Q: What does HSE06 give for MoIr4Rh2Ga intermetallic in #123?
A: The shear sound speed (polycrystalline) is 3.311 km/s and the elastic Debye temperature θD is 455.0 K.

Q: What does MACE-MPA-0 (machine-learned potential) give for neutral antisite Pt on the Zr sublattice in Zr2V3Pt intermetallic in #194 (36-atom cell, from the pure elements)?
A: The formation energy is -0.69 eV.

Q: What does WC give for the (110) face of As1 Ni1 Sb1 in #31 (8.9 Å film)?
A: The DOS within ~0.2 eV of EF is 0.247 states/eV per atom.

Task: estimate the r²SCAN result for a Ge-on-Ga substitution in Heusler FeCo2Ga (1 in 8).
Answer: lattice parameter a 5.672 Å, mean dopant–neighbour distance over the 8 closest atoms 2.439 Å and relative change in volume per atom 0.039 %

Q: What does r²SCAN+D3(BJ) give for Cl substituting for S (site 7 of 8) in TiSn3S8 in P3m1 (1 in 24) (remark: doubtful)?
A: The net spin magnetic moment per cell is 0.121 μB and the maximum spin magnetic moment on a single atom is 0.079 μB.

Task: estimate the revTPSS result for As1 Co1 S1 in #198.
Answer: median energy of optical excitations 2.837 eV

Q: What does r²SCAN give for a Cu-on-Ag substitution (site 1 of 2) in Pt5Ag3 intermetallic in #12 (1 in 9)?
A: The DOS within ~0.4 eV of EF is 0.856 states/eV per atom.

Task: estimate the r²SCAN+SOC result for a neutral La vacancy in lanthanum iridium zinc germanide La2Ir3ZnGe4 in #21 (30-atom cell).
Answer: DOS within ~0.4 eV of EF 0.501 states/eV per atom